Simulation summary

| crystal | space group | functional | mass density [g/cm3] | decomposition energy ΔEd (compound minus competing phases) [meV atom⁻¹] |
|---|---|---|---|---|
| Rb3NaEr2(IO3)F9 | R3m, no. 160 | DFT (r2SCAN) | 4.74 | 63 |